{"formula": "CsNb2Cl7", "sg": "P2/c", "xc": "r²SCAN+rVV10", "calculated density [g/cm³]": 3.65, "cohesive energy of the solid [eV atom⁻¹]": 4.15}
{"formula": "Rb2Te2", "sg": "Pbam", "xc": "r²SCAN+rVV10", "calculated density [g/cm³]": 4.55, "cohesive energy of the solid [eV atom⁻¹]": 2.68}
{"formula": "BeGa₂S₄ (beryllium gallium sulfide)", "sg": "#121", "xc": "r²SCAN", "calculated density [g/cm³]": 3.40, "energy relative to the most stable decomposition products [meV per atom]": -16, "cohesive energy of the solid [eV atom⁻¹]": 3.99}
{"formula": "SrPbTi2O6", "sg": "R3m", "xc": "r²SCAN", "calculated density [g/cm³]": 6.60, "cohesive energy of the solid [eV atom⁻¹]": 6.09}
{"formula": "indium(I) bromide (InBr)", "sg": "#225", "xc": "r²SCAN", "calculated density [g/cm³]": 4.44, "energy relative to the most stable decomposition products [meV per atom]": 55, "cohesive energy of the solid [eV atom⁻¹]": 2.58, "experimental value": "InBr (orthorhombic, Cmcm): density = 4.96 g/cm³ (298 K)"}
{"formula": "Sr₂CoOsO₆ (strontium cobalt osmium oxide)", "sg": "#2", "xc": "r²SCAN", "calculated density [g/cm³]": 6.94, "energy relative to the most stable decomposition products [meV per atom]": 14, "cohesive energy of the solid [eV atom⁻¹]": 5.44}
{"formula": "Co₂SnSe₄ (cobalt tin selenide)", "sg": "#31", "xc": "r²SCAN", "calculated density [g/cm³]": 5.23, "energy relative to the most stable decomposition products [meV per atom]": 36, "cohesive energy of the solid [eV atom⁻¹]": 3.60}
{"formula": "IrSbS", "sg": "#29", "xc": "r²SCAN", "calculated density [g/cm³]": 10.25, "energy relative to the most stable decomposition products [meV per atom]": -108, "cohesive energy of the solid [eV atom⁻¹]": 4.79, "experimental value": "IrSbS (tolovkite, P213): density = 10.5 g/cm³ (calculated from X-ray cell)"}
{"formula": "CsKSn2I6", "sg": "Cm", "xc": "r²SCAN+rVV10", "calculated density [g/cm³]": 4.32, "cohesive energy of the solid [eV atom⁻¹]": 2.71}
{"formula": "K3Cu3MnF12", "sg": "P-1", "xc": "r²SCAN", "calculated density [g/cm³]": 3.78, "energy relative to the most stable decomposition products [meV per atom]": 22, "cohesive energy of the solid [eV atom⁻¹]": 3.95}
{"formula": "RhBO₃", "sg": "#167", "xc": "r²SCAN+U", "calculated density [g/cm³]": 5.96, "energy relative to the most stable decomposition products [meV per atom]": -39}
{"formula": "MnFeIn2O6", "sg": "P1", "xc": "r²SCAN+U", "calculated density [g/cm³]": 6.37, "energy relative to the most stable decomposition products [meV per atom]": 51}
{"formula": "V-W-Re compound VW₄Re₄", "sg": "#139", "xc": "r²SCAN", "calculated density [g/cm³]": 18.71, "energy relative to the most stable decomposition products [meV per atom]": 57, "cohesive energy of the solid [eV atom⁻¹]": 7.46, "density of states at the Fermi level [per eV per atom]": 0.60}
{"formula": "tetragonal double perovskite Sr₂GaSbO₆", "xc": "r²SCAN", "calculated density [g/cm³]": 6.30, "energy relative to the most stable decomposition products [meV per atom]": -13, "cohesive energy of the solid [eV atom⁻¹]": 5.07, "experimental value": "density = 6.22 g/cm³ (tetragonal)"}
{"formula": "Li₃Ni₂NbO₆ (lithium nickel niobium oxide)", "sg": "#12", "xc": "r²SCAN+U", "calculated density [g/cm³]": 5.00, "energy relative to the most stable decomposition products [meV per atom]": 20}
{"formula": "Hf-Pt-Al compound Hf₂Pt₃Al₃", "sg": "#194", "xc": "PBE", "calculated density [g/cm³]": 12.74, "energy relative to the most stable decomposition products [meV per atom]": 245, "cohesive energy of the solid [eV atom⁻¹]": 5.75, "density of states at the Fermi level [per eV per atom]": 0.44}
{"formula": "Ti₂Al₅Si (titanium aluminum silicide)", "sg": "#123", "xc": "PBE", "calculated density [g/cm³]": 3.46, "energy relative to the most stable decomposition products [meV per atom]": 16, "cohesive energy of the solid [eV atom⁻¹]": 4.44, "density of states at the Fermi level [per eV per atom]": 0.31}
{"formula": "ZnSO4·H2O", "sg": "C2/c", "xc": "PBE", "calculated density [g/cm³]": 3.19, "energy relative to the most stable decomposition products [meV per atom]": -1, "cohesive energy of the solid [eV atom⁻¹]": 3.99, "experimental value": "density = 3.2 g/cm³ (monoclinic)"}
{"formula": "CaY3H6", "sg": "R-3m", "xc": "r²SCAN", "calculated density [g/cm³]": 3.62, "energy relative to the most stable decomposition products [meV per atom]": 54, "cohesive energy of the solid [eV atom⁻¹]": 3.51, "density of states at the Fermi level [per eV per atom]": 0.34}
{"formula": "Sr-Ni-Zn compound SrNiZn", "sg": "#12", "xc": "r²SCAN", "calculated density [g/cm³]": 5.45, "cohesive energy of the solid [eV atom⁻¹]": 2.78, "density of states at the Fermi level [per eV per atom]": 0.61}
{"formula": "Mn-Co-Zn-Ga compound Mn₄Co₂ZnGa", "sg": "#5", "xc": "r²SCAN", "calculated density [g/cm³]": 7.56, "cohesive energy of the solid [eV atom⁻¹]": 3.44, "density of states at the Fermi level [per eV per atom]": 0.51}
{"formula": "Ca-Mg-Co-Ni compound Ca₃MgCo₂Ni₆", "sg": "#6", "xc": "r²SCAN", "calculated density [g/cm³]": 5.76, "cohesive energy of the solid [eV atom⁻¹]": 3.84, "density of states at the Fermi level [per eV per atom]": 0.573}
{"formula": "Bi₃InO₅Te", "sg": "#7", "xc": "r²SCAN+rVV10", "calculated density [g/cm³]": 8.77, "energy relative to the most stable decomposition products [meV per atom]": 47, "cohesive energy of the solid [eV atom⁻¹]": 3.98}
{"formula": "Rb2Mn5O9", "sg": "P-3m1", "xc": "r²SCAN+U", "calculated density [g/cm³]": 4.47}
{"formula": "NaLiMn₃S₄ (sodium lithium manganese sulfide)", "sg": "#111", "xc": "r²SCAN", "calculated density [g/cm³]": 2.72, "energy relative to the most stable decomposition products [meV per atom]": 20, "cohesive energy of the solid [eV atom⁻¹]": 3.90}
{"formula": "BaGeBr₄", "sg": "#4", "xc": "r²SCAN+rVV10", "calculated density [g/cm³]": 4.56, "energy relative to the most stable decomposition products [meV per atom]": 17, "cohesive energy of the solid [eV atom⁻¹]": 3.58}
{"formula": "Th3PbN", "sg": "Pm-3m", "xc": "r²SCAN", "calculated density [g/cm³]": 12.08, "energy relative to the most stable decomposition products [meV per atom]": 104, "cohesive energy of the solid [eV atom⁻¹]": 5.90, "density of states at the Fermi level [per eV per atom]": 1.01}
{"formula": "ordered Na₀.₅Li₀.₅SrF₃", "sg": "#14", "xc": "r²SCAN", "calculated density [g/cm³]": 4.02, "cohesive energy of the solid [eV atom⁻¹]": 4.87}
{"formula": "YCoNi₄Si₃ (yttrium cobalt nickel silicide)", "sg": "#63", "xc": "r²SCAN", "calculated density [g/cm³]": 6.46, "energy relative to the most stable decomposition products [meV per atom]": 46, "cohesive energy of the solid [eV atom⁻¹]": 5.24, "density of states at the Fermi level [per eV per atom]": 0.50}
{"formula": "K2OsI6", "sg": "P21/c", "xc": "r²SCAN+rVV10", "calculated density [g/cm³]": 5.10, "cohesive energy of the solid [eV atom⁻¹]": 2.83}
{"formula": "silicon (Si)", "sg": "#15", "case": "NSP calculation", "xc": "PBE", "calculated density [g/cm³]": 2.65, "cohesive energy of the solid [eV atom⁻¹]": 4.30, "density of states at the Fermi level [per eV per atom]": 0.24, "experimental value": "Si (Fd-3m): density = 2.33 g/cm³ (bulk), cohesive energy = 439 kJ/mol, or 4.55 eV per atom (enthalpy of atomization)"}
{"formula": "ScBN₂", "sg": "#166", "xc": "r²SCAN", "calculated density [g/cm³]": 2.96, "energy relative to the most stable decomposition products [meV per atom]": 226, "cohesive energy of the solid [eV atom⁻¹]": 6.50}